Simulation summary

Compound; System; Theory; Remark; Result
hydroxylated α-cristobalite SiO₂(101) with 4.9 single silanols per nm²; "reaction O-GaEt2* + O3 → O-GaEt(CH2CH2-OOOH)* (oxidant's insertion; following O-H* + GaEt3 → O-GaEt2* + C2H6; the grafted Ga is bonded to one O and one OH of the surface), surface supercell of 1.63 nm²"; transition-state theory on HSE06-D3(BJ)//r2SCAN+rVV10; "not checked against measurements; a higher saddle may lie on the way; a lower path may exist; one determinant describes ozone poorly"; "base-10 logarithm of the per-site rate (s⁻¹, per free site) of barrier crossing from the gas at 1 Torr and 200 °C 1.7; base-10 logarithm of the per-site rate (s⁻¹, per free site) of barrier crossing from the gas at 1 Torr and 300 °C 1.8; base-10 logarithm of the per-site rate (s⁻¹, per free site) of barrier crossing from the gas at 1 Torr and 400 °C 1.8"
hydroxylated monoclinic ZrO₂(001), with 7.5 bridging OH per nm²; "reaction O-AlMeCl* + H2O → O-AlCl(OH)* + CH4 (co-reactant's ligand exchange; following O-H* + AlMe2Cl → O-AlMeCl* + CH4; the grafted Al is bonded to two O and one OH of the surface), simulation cell of area 1.07 nm²"; transition-state theory on rev-vdW-DF2//r2SCAN+rVV10; "r2SCAN+rVV10 missed its lab check on barriers; a higher saddle may lie on the way; the barrier may be largely the molecule's release from another site"; "log10 reaction rate (s⁻¹ per free site, from the gas, 1 Torr, 200 °C) 0.8; log10 reaction rate (s⁻¹ per free site, from the gas, 1 Torr, 300 °C) 1.0; log10 reaction rate (s⁻¹ per free site, from the gas, 1 Torr, 400 °C) 1.2; log10 of the first-order rate constant in s⁻¹ for barrier crossing from the adsorbed state at 100 °C 0.0; log10 of the first-order rate constant in s⁻¹ for barrier crossing from the adsorbed state at 200 °C 2.7; log10 of the first-order rate constant in s⁻¹ for barrier crossing from the adsorbed state at 300 °C 4.5"
H-passivated Ge(100)-(2×1), each dimer atom bonded to one H; reaction Ge-H* + GaMe3 → Ge-Me* + GaHMe2 (ligand's swap with surface hydrogen), surface supercell of 1.28 nm²; transition-state theory on HSE06-D3(BJ)//r2SCAN+rVV10; not checked against measurements; "base-10 logarithm of the per-site rate (s⁻¹, per free site) of barrier crossing from the gas at 1 Torr and 100 °C -9.3; base-10 logarithm of the per-site rate (s⁻¹, per free site) of barrier crossing from the gas at 1 Torr and 200 °C -7.5; base-10 logarithm of the per-site rate (s⁻¹, per free site) of barrier crossing from the gas at 1 Torr and 300 °C -6.3; base-10 logarithm of the per-site rate (s⁻¹, per free site) of barrier crossing from the gas at 1 Torr and 400 °C -5.4; log₁₀ of the first-order rate constant for reaction from the adsorbed state, in s⁻¹, at 100 °C -4.4; log₁₀ of the first-order rate constant for reaction from the adsorbed state, in s⁻¹, at 200 °C -0.9"
Si0.5Ge0.5(100)-(2×1), with one F on each dimer atom; etch step (*Ge)(*Si)(*SiF)GeF + HF(g) → (*Si)(*SiF)GeF2 + *GeH (HF breaking the Ge-Ge back bond), at the Ge that starts bonded to F at 1.75, Si at 2.40, Si at 2.47 and Ge at 2.43 Å, whose 2.43 Å bond breaks, 1.22 nm² cell; transition-state theory on rev-vdW-DF2//r2SCAN+rVV10; "r2SCAN+rVV10 missed its lab check on barriers; one random arrangement of the alloy"; "log10 reaction rate (s⁻¹ per free site, from gas, 1 Torr, 25 °C) -15.8; log10 reaction rate (s⁻¹ per free site, from gas, 1 Torr, 250 °C) -7.8; log10 reaction rate (s⁻¹ per free site, from gas, 1 Torr, 600 °C) -3.4; base-10 logarithm of the first-order rate constant in s⁻¹ for reaction of the adsorbed reactant at 25 °C -13.5; base-10 logarithm of the first-order rate constant in s⁻¹ for reaction of the adsorbed reactant at 250 °C -2.4; base-10 logarithm of the first-order rate constant in s⁻¹ for reaction of the adsorbed reactant at 600 °C 3.6"
Si(110), with one H on each top Si atom; "etch step (*Si)Si(OH)3 + H2O2(g) → *Si(OH) + Si(OH)4(g) (H2O2 breaking the last Si-Si back bond; once the site has reacted with 2 H2O), 1.25 nm² cell"; transition-state theory on HSE06-D3(BJ)//r2SCAN+rVV10 with a ωB97M-V cluster correction; "r2SCAN+rVV10 missed its lab check on barriers; a lower path may exist"; "log10 reaction rate (s⁻¹ per free site, from gas, 1 Torr, 25 °C) -13.9; log10 reaction rate (s⁻¹ per free site, from gas, 1 Torr, 250 °C) -7.6; log10 reaction rate (s⁻¹ per free site, from gas, 1 Torr, 600 °C) -4.0; base-10 logarithm of the first-order rate constant in s⁻¹ for reaction of the adsorbed reactant at 25 °C -10.5; base-10 logarithm of the first-order rate constant in s⁻¹ for reaction of the adsorbed reactant at 250 °C -1.1; base-10 logarithm of the first-order rate constant in s⁻¹ for reaction of the adsorbed reactant at 600 °C 4.0"
clean germanium (001) surface with a 2×1 reconstruction; "reaction H2O(g) → OH* + H* (dissociative adsorption; OH goes to the Ge atom and H to the Sn atom) at the two atoms of one dimer (bare Ge and bare Sn), surface supercell of 2.56 nm²"; transition-state theory on RPBE//r2SCAN+rVV10; r2SCAN+rVV10 missed its lab check on barriers; "base-10 logarithm of the per-site rate (s⁻¹, per free site) of barrier crossing from the gas at 1 Torr and 300 °C -6.7; base-10 logarithm of the per-site rate (s⁻¹, per free site) of barrier crossing from the gas at 1 Torr and 400 °C -5.3; base-10 logarithm of the per-site rate (s⁻¹, per free site) of barrier crossing from the gas at 1 Torr and 500 °C -4.3"
pristine monoclinic WO₃(001); etch step CH2F2(g) → CH2F (on 1 O) + F (on 1 W) (CH2F2 breaking its C-F bond), cell area 1.08 nm²; transition-state theory on RPBE//r2SCAN+rVV10; not checked against measurements; "log10 of the rate per empty site in s⁻¹ for gas-phase reactant at 1 Torr crossing the barrier at 25 °C -29.8; log10 of the rate per empty site in s⁻¹ for gas-phase reactant at 1 Torr crossing the barrier at 250 °C -16.7; log10 of the rate per empty site in s⁻¹ for gas-phase reactant at 1 Torr crossing the barrier at 600 °C -9.5"
bare W(110); etch step CH3F(g) → CH3 (on 3 W) + F (on 1 W) (CH3F breaking its C-F bond), 1.13 nm² cell; transition-state theory on rev-vdW-DF2//r2SCAN+rVV10; "not checked against measurements; its electronic state is in doubt"; "log10 of the rate per empty site in s⁻¹ for gas-phase reactant at 1 Torr crossing the barrier at 25 °C -2.9; log10 of the rate per empty site in s⁻¹ for gas-phase reactant at 1 Torr crossing the barrier at 250 °C -0.1; log10 of the rate per empty site in s⁻¹ for gas-phase reactant at 1 Torr crossing the barrier at 600 °C 1.7; log10 of the first-order rate constant in s⁻¹ for reaction of the adsorbed reactant at 25 °C 2.6; log10 of the first-order rate constant in s⁻¹ for reaction of the adsorbed reactant at 250 °C 7.3; log10 of the first-order rate constant in s⁻¹ for reaction of the adsorbed reactant at 600 °C 10.0"
NiO (100) surface, no adsorbates; etch step SF6(g) → 2 F (each on 1 Ni) + SF4 (on 1 Ni), where the SF4 is held only through its F, with no bond from its S to the surface (SF6 breaking its S-F bond), cell area 1.38 nm²; transition-state theory on HSE06-D3(BJ)//r2SCAN+rVV10; "not checked against measurements; a barrierless path may exist; a spin crossing wasn't calculated; a structure isn't fully relaxed; its electronic state is in doubt; no Hubbard U"; "log10 of the rate per empty site in s⁻¹ for gas-phase reactant at 1 Torr crossing the barrier at 25 °C -16.9; log10 of the rate per empty site in s⁻¹ for gas-phase reactant at 1 Torr crossing the barrier at 250 °C -7.9; log10 of the rate per empty site in s⁻¹ for gas-phase reactant at 1 Torr crossing the barrier at 600 °C -2.8; log10 of the first-order rate constant in s⁻¹ for reaction of the adsorbed reactant at 25 °C -10.6; log10 of the first-order rate constant in s⁻¹ for reaction of the adsorbed reactant at 250 °C 0.0; log10 of the first-order rate constant in s⁻¹ for reaction of the adsorbed reactant at 600 °C 5.7"
hydroxylated hexagonal La2O3(0001), with 10.0 OH per nm²; "reaction O-AlMe2* + H2O → O-AlMe(OH)* + CH4 (co-reactant's ligand exchange; following O-H* + AlMe3 → O-AlMe2* + CH4; the grafted Al is bonded to one O and one OH of the surface), 1.20 nm² cell"; transition-state theory on ωB97M-V//r2SCAN+rVV10; "r2SCAN+rVV10 missed its lab check on barriers; a higher saddle may lie on the way; the barrier may be largely the molecule's release from another site"; "base-10 logarithm of the per-site rate (s⁻¹, per free site) of barrier crossing from the gas at 1 Torr and 200 °C -0.5; base-10 logarithm of the per-site rate (s⁻¹, per free site) of barrier crossing from the gas at 1 Torr and 300 °C -0.1; base-10 logarithm of the per-site rate (s⁻¹, per free site) of barrier crossing from the gas at 1 Torr and 400 °C 0.2; log₁₀ of the first-order rate constant for reaction from the adsorbed state, in s⁻¹, at 100 °C -2.0; log₁₀ of the first-order rate constant for reaction from the adsorbed state, in s⁻¹, at 200 °C 1.1; log₁₀ of the first-order rate constant for reaction from the adsorbed state, in s⁻¹, at 300 °C 3.2"
5-coordinated surface site of GaF₃ (011̄2); ligand transfer F* + SiCl3(CH3) → Cl* + SiFCl2(CH3), which hands Cl to a top Ga atom (originally bonded to 5 F), cell area 2.01 nm²; transition-state theory on rev-vdW-DF2//r2SCAN+rVV10; r2SCAN+rVV10 missed its lab check on barriers; "log10 of the rate per empty site in s⁻¹ for gas-phase reactant at 1 Torr crossing the barrier at 150 °C 2.1; log10 of the rate per empty site in s⁻¹ for gas-phase reactant at 1 Torr crossing the barrier at 250 °C 1.7; log10 of the rate per empty site in s⁻¹ for gas-phase reactant at 1 Torr crossing the barrier at 350 °C 1.4; log10 of the first-order rate constant in s⁻¹ for reaction of the adsorbed reactant at 150 °C 6.9; log10 of the first-order rate constant in s⁻¹ for reaction of the adsorbed reactant at 250 °C 7.9; log10 of the first-order rate constant in s⁻¹ for reaction of the adsorbed reactant at 350 °C 8.5"
fluorinated w-ZnO(101̄0) (11.9 F/nm²); ligand transfer F* + SiFCl3 → Cl* + SiF2Cl2, which hands Cl to a top Zn atom (originally bonded to 4 F and 1 O), cell area 1.34 nm²; transition-state theory on r2SCAN+rVV10; "this method missed its lab check on barriers; the surface is metastable, as it has a lower form"; "log10 of the rate per empty site in s⁻¹ for gas-phase reactant at 1 Torr crossing the barrier at 150 °C 1.0; log10 of the rate per empty site in s⁻¹ for gas-phase reactant at 1 Torr crossing the barrier at 250 °C 1.0; log10 of the rate per empty site in s⁻¹ for gas-phase reactant at 1 Torr crossing the barrier at 350 °C 1.0; log10 of the first-order rate constant in s⁻¹ for reaction of the adsorbed reactant at 150 °C 6.6; log10 of the first-order rate constant in s⁻¹ for reaction of the adsorbed reactant at 250 °C 7.6; log10 of the first-order rate constant in s⁻¹ for reaction of the adsorbed reactant at 350 °C 8.3"
hydroxylated α-Al2O3(0001), with 15.3 bridging OH per nm²; reaction O-H* + ZnMe2 → O-ZnMe* + CH4 (first ligand exchange), 1.37 nm² cell; transition-state theory on r2SCAN+rVV10; this method missed its lab check on barriers; "log10 reaction rate (s⁻¹ per free site, from the gas, 1 Torr, 100 °C) 2.3; log10 reaction rate (s⁻¹ per free site, from the gas, 1 Torr, 200 °C) 2.1; log10 reaction rate (s⁻¹ per free site, from the gas, 1 Torr, 300 °C) 2.0; log10 reaction rate (s⁻¹ per free site, from the gas, 1 Torr, 400 °C) 2.0; log10 of the first-order rate constant in s⁻¹ for barrier crossing from the adsorbed state at 100 °C 4.2; log10 of the first-order rate constant in s⁻¹ for barrier crossing from the adsorbed state at 200 °C 6.0"
β-Si₃N₄(0001) with surface group densities of 6.0 nm⁻² for NH₂ and 6.0 nm⁻² for NH; "etch step (*N)2SiF2 + CHF3(g) → (*N)SiF3 + *N(CHF2) (CHF3 breaking the Si-N back bond; once the site has reacted with 1 HF; the site also has a dative bond to *NH2), in-plane cell area of 1.50 nm²"; transition-state theory on RPBE//r2SCAN+rVV10; r2SCAN+rVV10 missed its lab check on barriers; "log10 reaction rate (s⁻¹ per free site, from gas, 1 Torr, 25 °C) -59.2; log10 reaction rate (s⁻¹ per free site, from gas, 1 Torr, 250 °C) -33.4; log10 reaction rate (s⁻¹ per free site, from gas, 1 Torr, 600 °C) -19.5"
adsorbate-free GaSb(110); "reaction NH3(g) → NH2* + H* (dissociative adsorption; NH2 goes to the Ga atom and H to the Sb atom) at two bonded surface atoms (bare Ga and bare Sb), surface supercell of 1.58 nm²"; transition-state theory on ωB97M-V//r2SCAN+rVV10; r2SCAN+rVV10 missed its lab check on barriers; "base-10 logarithm of the per-site rate (s⁻¹, per free site) of barrier crossing from the gas at 1 Torr and 400 °C -4.2; base-10 logarithm of the per-site rate (s⁻¹, per free site) of barrier crossing from the gas at 1 Torr and 550 °C -2.8; base-10 logarithm of the per-site rate (s⁻¹, per free site) of barrier crossing from the gas at 1 Torr and 700 °C -1.8; log₁₀ of the first-order rate constant for reaction from the adsorbed state, in s⁻¹, at 400 °C -2.1; log₁₀ of the first-order rate constant for reaction from the adsorbed state, in s⁻¹, at 550 °C 0.7; log₁₀ of the first-order rate constant for reaction from the adsorbed state, in s⁻¹, at 700 °C 2.8"
otherwise clean α phase of the c(4×4) reconstruction of GaAs(001); "reaction PH3(g) + Cl* → PH2* + HCl(g) (exchange with a surface group; the molecule's H atom bonds to the surface group's Cl atom, and the rest of the molecule stays on the surface) at a surface Ga atom, H on a neighbouring As, middle dimer of its block, 1.28 nm² cell"; transition-state theory on rev-vdW-DF2//r2SCAN+rVV10; "not checked against measurements; the barrier may be largely the molecule's release from another site"; "base-10 logarithm of the per-site rate (s⁻¹, per free site) of barrier crossing from the gas at 1 Torr and 400 °C -2.7; base-10 logarithm of the per-site rate (s⁻¹, per free site) of barrier crossing from the gas at 1 Torr and 550 °C -1.5; base-10 logarithm of the per-site rate (s⁻¹, per free site) of barrier crossing from the gas at 1 Torr and 700 °C -0.7; log₁₀ of the first-order rate constant for reaction from the adsorbed state, in s⁻¹, at 400 °C 2.6; log₁₀ of the first-order rate constant for reaction from the adsorbed state, in s⁻¹, at 550 °C 4.6; log₁₀ of the first-order rate constant for reaction from the adsorbed state, in s⁻¹, at 700 °C 5.9"
4H-SiC(0001), with one H on each top Si atom; etch step (*C)3Si• + COF2(g) → (*C)3SiF + COF(g) (the dangling bond taking F from COF2), 0.98 nm² cell; transition-state theory on r2SCAN+rVV10; "this method missed its lab check on barriers; on the hexagonally stacked one of this polytype's two terraces; semilocal DFT tends to lower or remove radicals' barriers"; "log10 reaction rate (s⁻¹ per free site, from gas, 1 Torr, 25 °C) -9.8; log10 reaction rate (s⁻¹ per free site, from gas, 1 Torr, 250 °C) -4.3; log10 reaction rate (s⁻¹ per free site, from gas, 1 Torr, 600 °C) -1.1; base-10 logarithm of the first-order rate constant in s⁻¹ for reaction of the adsorbed reactant at 25 °C -1.7; base-10 logarithm of the first-order rate constant in s⁻¹ for reaction of the adsorbed reactant at 250 °C 4.5"
unpassivated Al(111) surface; reaction GeH4 → GeH3* + H* (dissociative adsorption), surface supercell of 1.10 nm²; transition-state theory on RPBE//r2SCAN+rVV10; r2SCAN+rVV10 missed its lab check on barriers; "base-10 logarithm of the per-site rate (s⁻¹, per free site) of barrier crossing from the gas at 1 Torr and 100 °C -7.6; base-10 logarithm of the per-site rate (s⁻¹, per free site) of barrier crossing from the gas at 1 Torr and 200 °C -5.2; base-10 logarithm of the per-site rate (s⁻¹, per free site) of barrier crossing from the gas at 1 Torr and 300 °C -3.6; base-10 logarithm of the per-site rate (s⁻¹, per free site) of barrier crossing from the gas at 1 Torr and 400 °C -2.5"
(011̄2) facet of InF₃; ligand transfer F* + SOCl2 → Cl* + SOFCl, which hands Cl to a top In atom (originally bonded to 6 F), cell area 1.17 nm²; transition-state theory on RPBE//r2SCAN+rVV10; "r2SCAN+rVV10 missed its lab check on barriers; the barrier may be largely the molecule's release from another site"; "log10 of the rate per empty site in s⁻¹ for gas-phase reactant at 1 Torr crossing the barrier at 150 °C -7.3; log10 of the rate per empty site in s⁻¹ for gas-phase reactant at 1 Torr crossing the barrier at 250 °C -5.7; log10 of the rate per empty site in s⁻¹ for gas-phase reactant at 1 Torr crossing the barrier at 350 °C -4.5"
H-saturated diamond(100)-(2×1) dimer rows, one H per dimer atom; "etch step (*C)CH3 + H(g) → *C• + CH4(g) (H• breaking the last C-C back bond; once the site has reacted with 2 H2), cell area 1.01 nm²"; transition-state theory on rev-vdW-DF2//r2SCAN+rVV10; "r2SCAN+rVV10 missed its lab check on barriers; semilocal DFT tends to lower or remove radicals' barriers"; "log10 of the rate per empty site in s⁻¹ for gas-phase reactant at 1 Torr crossing the barrier at 25 °C 1.3; log10 of the rate per empty site in s⁻¹ for gas-phase reactant at 1 Torr crossing the barrier at 250 °C 3.1; log10 of the rate per empty site in s⁻¹ for gas-phase reactant at 1 Torr crossing the barrier at 600 °C 4.2; log10 of the first-order rate constant in s⁻¹ for reaction of the adsorbed reactant at 25 °C 6.4"
pristine tetragonal SrTiO₃(001) with TiO₂ termination; etch step CCl4(g) → CCl3 (on 2 Ti) + Cl (on 1 Ti), where the CCl3 is held only through its Cl, with no bond from its C to the surface (CCl4 breaking its C-Cl bond), cell area 1.21 nm²; transition-state theory on r2SCAN+rVV10; "not checked against measurements; a spin crossing wasn't calculated; the saddle may be that of another motion"; "log10 of the rate per empty site in s⁻¹ for gas-phase reactant at 1 Torr crossing the barrier at 25 °C -3.9; log10 of the rate per empty site in s⁻¹ for gas-phase reactant at 1 Torr crossing the barrier at 250 °C -1.0; log10 of the rate per empty site in s⁻¹ for gas-phase reactant at 1 Torr crossing the barrier at 600 °C 0.8; log10 of the first-order rate constant in s⁻¹ for reaction of the adsorbed reactant at 25 °C -3.7; log10 of the first-order rate constant in s⁻¹ for reaction of the adsorbed reactant at 250 °C 3.9; log10 of the first-order rate constant in s⁻¹ for reaction of the adsorbed reactant at 600 °C 7.9"
hydroxylated (110) face of rutile SnO₂ with 4.7 terminal OH and 4.7 bridging OH per nm²; "reaction O-SnBr3* + H2O → O-SnBr2(OH)* + HBr (co-reactant's ligand exchange; following O-H* + SnBr4 → O-SnBr3* + HBr; the grafted Sn is bonded to one O and one OH of the surface), surface supercell of 1.29 nm²"; transition-state theory on r2SCAN+rVV10; "this method missed its lab check on barriers; sensitive to the slab's thickness; the products lie above the transition state"; "base-10 logarithm of the per-site rate (s⁻¹, per free site) of barrier crossing from the gas at 1 Torr and 100 °C 0.0; base-10 logarithm of the per-site rate (s⁻¹, per free site) of barrier crossing from the gas at 1 Torr and 200 °C 0.3; base-10 logarithm of the per-site rate (s⁻¹, per free site) of barrier crossing from the gas at 1 Torr and 300 °C 0.5; base-10 logarithm of the per-site rate (s⁻¹, per free site) of barrier crossing from the gas at 1 Torr and 400 °C 0.7; log₁₀ of the first-order rate constant for reaction from the adsorbed state, in s⁻¹, at 100 °C 2.0; log₁₀ of the first-order rate constant for reaction from the adsorbed state, in s⁻¹, at 200 °C 4.2"